Simulation summary

* Sn3Si3Ge10 (Imm2): LDA (remark: doubtful: it includes the strain energy of another functional's geometry) heat of formation 0.06 eV atom⁻¹